Computed values

- clean (110) surface of GaAs, reaction Zn(CH3)2(g) → ZnCH3* + CH3* (dissociative adsorption; ZnCH3 goes to the As atom and CH3 to the Ga atom) at two top atoms that face each other across a trough (bare Ga and bare As), in-plane supercell area 1.35 nm²: r²SCAN+rVV10 net Bader charge of the reacting Ga atom at the saddle point 0.82 e, net Bader charge of the reacting As atom at the saddle point -0.77 e, net Bader charge of the reacting Zn atom at the saddle point 0.82 e, net Bader charge of the reacting C atom at the saddle point -0.56 e